Calculated properties

Crystal; Space group; Theory; Ba root mean square displacement (1D RMSD) at 298 K [angstrom]; Cu root mean square displacement (1D RMSD) at 298 K [angstrom]; O root mean square displacement (1D RMSD) at 298 K [angstrom]
Ba2Cu2O3; C2/m; r2SCAN; 0.113; 0.115; 0.142